formula & symmetry & theory & remark & formation energy per atom [eV atom⁻¹] \\
\hline
Hf4Ga3Al & Pmm2 & MS-B86bl & - & -0.51 \\
HfZr4In & No. 65 & PET-MAD-S 1.6 (machine-learned potential) & - & -0.14 \\
Sc2TiZnN & P4/mmm & HSE06 & doubtful: it includes the strain energy of another functional's geometry & -1.00 \\
CoRu3Ni3 & No. 44 & PET-OMat-S (machine-learned potential) & - & 0.13 \\
MoRu6Co & No. 35 & MACE-MPA-0 (machine-learned potential) & - & 0.02 \\
PbGe3S4 & No. 47 & r2SCAN & doubtful: it includes the strain energy of another functional's geometry & -0.25 \\
PtPd2Al & P4/mmm & HSE06 & doubtful: it includes the strain energy of another functional's geometry & -0.78 \\
WRe2S2Se2Te2 & No. 156 & rVV10 & - & -0.16 \\
Ru3CuCo3 & R3m & PBEsol & - & 0.21 \\
Cd2SO4 & P2/c & MACE-MPA-0+D3(BJ) (machine-learned potential) & doubtful & -1.37 \\
Pr2Ru2Al2C & No. 12 & PET-OMat-S (machine-learned potential) & - & -0.48 \\
V3NiN & No. 221 & RPA@r²SCAN & doubtful: it includes the strain energy of another functional's geometry & -0.56 \\